Simulation summary

We ran revPBE on a neutral vacant gallium site (site 2 of 6) in AlAs₇Ga₆ (Cm) (42-atom cell, from the pure elements) (remark: doubtful: it includes the strain energy of another functional's geometry) and found that its defect formation enthalpy ΔH_f is 2.49 eV.

When the neutral gallium self-interstitial in AlGa₅P₆ (Pm) (24-atom cell, from the pure elements) is calculated with PBE+D3(BJ) (remark: doubtful: it includes the strain energy of another functional's geometry), the defect formation enthalpy ΔH_f is 3.79 eV.

We ran MACE-MPA-0+D3(BJ) (machine-learned potential) on a neutral O interstitial in MgZn2O3 (P21) (24-atom cell, from the pure elements) and found that its defect formation enthalpy ΔH_f is 1.43 eV.

When a neutral lithium interstitial defect in rhombohedral graphite (carbon) (R3̄m) (under -0.75% of biaxial strain in the (0001) plane, 32-atom cell, from the pure elements) is calculated with vdW-DF (remark: doubtful: it includes the strain energy of another functional's geometry), the defect formation enthalpy ΔH_f is 0.28 eV.

When a neutral carbon interstitial defect in hexagonal close-packed ruthenium (36-atom cell, from the pure elements) is calculated with rev-vdW-DF2 (remark: doubtful: it includes the strain energy of another functional's geometry), the defect formation enthalpy ΔH_f is 2.47 eV.

When a neutral Al interstitial in AuGaAl (R-3m) (24-atom cell, from the pure elements) is calculated with GGA-PBEsol (remark: doubtful), the defect formation enthalpy ΔH_f is 1.33 eV.

When a neutral vacant nitrogen site (next to 2 Al and 4 Ga) in AlGaN₂ (P4/mmm) (under +0.8% of biaxial strain in the (001) plane, 32-atom cell, from the pure elements) is calculated with SevenNet-l3i5+D3(BJ) (machine-learned potential), the defect formation enthalpy ΔH_f is 3.47 eV.

When a neutral S vacancy (site 1 of 3) in Cd6ZnS7 (R3) (28-atom cell, from the pure elements) is calculated with PBE+D3 (remark: doubtful: it includes the strain energy of another functional's geometry), the defect formation enthalpy ΔH_f is 2.45 eV.

When a neutral vacant oxygen site in CuLiO (Cmme) (24-atom cell, from the pure elements) is calculated with MACE-MPA-0 (machine-learned potential), the defect formation enthalpy ΔH_f is 4.39 eV.

We ran vdW-DF on a neutral vacant titanium site in O₉Pb₃Ti₂Zr (Cmm2) (30-atom cell, from the pure elements) (remark: doubtful: it includes the strain energy of another functional's geometry) and found that its defect formation enthalpy ΔH_f is 12.69 eV.

We ran PET-OMAD-S (machine-learned potential) on a neutral Ti vacancy (next to 10 Al and 2 Ti) in Ti4PtAl7 (Pmmm) (24-atom cell, from the pure elements) and found that its defect formation enthalpy ΔH_f is 2.15 eV.

When a neutral vacant barium site (next to 8 Ba, 4 Ge and 3 Si) in Ba₂GeSi (Amm2) (28-atom cell, from the pure elements) is calculated with GGA-PBEsol, the defect formation enthalpy ΔH_f is 2.14 eV.